First-principles data

We ran PET-OMat-S (machine-learned potential) on cubic intermetallic CoIn4 in Pm-3m, no. 221 and found that its formation enthalpy is 0.05 eV/atom. When a tin-on-magnesium substitution in tetragonal MgNi2AuN (magnesium nickel gold nitride) in P4/mmm, no. 123 (1 in 6) is calculated with r2SCAN+SOC, the average DOS within approximately ±0.4 eV of the Fermi level is 0.637 states/eV per atom. We ran HSE12s on rhombohedral Al6As5Sb in R3, no. 146 and found that its theoretical widest band gap in the vicinity of the Fermi level is 2.131 eV and its theoretical electronic gap between occupied and empty levels is 2.131 eV. We ran DFT (r2SCAN) on cubic Ti4Co3IrAs4 (titanium cobalt iridium arsenide) in P-43m, no. 215 and found that its hole eff. mass (directional harmonic avg.) is 0.602 m_0, its G_VRH is 89.22 GPa, its E_Hill is 229.5 GPa, its formation energy referenced to the F-43m phases of TiIrAs and TiCoAs is 22.59 meV per atom, its isotropic Poisson ratio (VRH) is 0.286 and its v_L (polycrystal) is 6.150 km/s. We ran DFT (PBEsol) on a molybdenum-on-vanadium substitution in tetragonal VSiSb in P4/nmm, no. 129 (1 in 8) and found that its energy of substitution is 0.29 eV. We ran DFT (LDA) on a neutral gallium vacancy (site 3 of 3) in monoclinic Ga3BN2As2 in Cm, no. 8 (32-atom cell, from the pure elements) (remark: doubtful: it includes the strain energy of another functional's geometry) and found that its formation energy E_f is 1.08 eV. When a two-dimensional crystal of trigonal AsSeCl in P3m1, no. 156 (1 layer) is calculated with HSE06+D3(BJ) (remark: doubtful), the E_vac − E_CBM is 3.90 eV. We ran DFT (r2SCAN) on a lead-on-tin substitution in triclinic CdSnPSb in P1, no. 1 (1 in 10) and found that its energy of substitution is 0.51 eV. We ran optB88-vdW on a neutral indium vacancy in tetragonal intermetallic NbAgIn2 in P4/mmm, no. 123 (32-atom cell) and found that its average DOS within approximately ±0.4 eV of the Fermi level is 0.413 states/eV per atom. When orthorhombic Cs2YbBr3Cl in Immm, no. 71 is calculated with DFT (r2SCAN), the compression modulus is 19 GPa. When rhombohedral BaB2VO6 in R-3, no. 148 is calculated with hybrid DFT (HSE06) (remark: doubtful), the theoretical widest band gap in the vicinity of the Fermi level is 2.744 eV. When a neutral aluminum vacancy (next to 3 Al and 7 Mg) in monoclinic intermetallic BaMg7Al5 in Cm, no. 8 (26-atom cell) is calculated with DFT (PBEsol), the average DOS within approximately ±0.4 eV of the Fermi level is 0.407 states/eV per atom.